Calculated properties

According to HSE12s, AlSc4Zr in P4/mmm has a calculated band-gap energy of 0.00 eV.
At the SevenNet-l3i5 (machine-learned potential) level, Cs2Pd3Se4 in #69 (remark: without LO-TO splitting) shows a highest-frequency Γ mode without LO–TO splitting of 211 cm^-1.
According to HISS, RhCu2In in I-4m2 (on the lattice of RhZn2In) has a calculated band-gap energy of 0.00 eV.
According to r²SCAN, Mn3Al2Sn in #164 has a lowest q = 0 optical phonon frequency ν_opt (minus sign if imaginary) of 98.30 cm^-1.
At the PBEsol+DMFT level, HfNbC in #31 shows a largest long-lived d-shell local moment in the paramagnetic state of 0.060 μB, a maximum instantaneous local moment of a d shell of 1.701 μB and a mass enhancement factor of 1.064.
According to r²SCAN+rVV10, PbFe2I6 in #12 has a V/N of 35.6 Å³ per atom.
According to r²SCAN, Y4Co4Si3Ge in #107 (remark: doubtful: the cells may be in different spin or electronic states, so their differences needn't come from the stated change) has an excess enthalpy over a mechanical mixture of P4/nmm YCoSi and P4/nmm YCoGe of 5.864 meV per atom.
According to r²SCAN, Rb2RuO2Cl4 in #139 (keeping the Cs2RuO2Cl4 lattice) has a calculated band-gap energy of 1.72 eV.
According to LDA, ZrAlGa2 in #123 has a calculated band-gap energy of 0.00 eV.
At the DD-RSH-CAM level, CdHgZn2Te4 in #8 (+2% strain along [100], no Poisson relaxation) shows a calculated direct gap Eg,dir of 1.328 eV.
According to r²SCAN, Cs2PdH4 in #136 has a heat of formation of -0.36 eV/atom.
At the AM05 level, Sr2SiGeN4 in #82 (remark: doubtful: it includes the strain energy of another functional's geometry) shows a heat of formation of -0.87 eV/atom.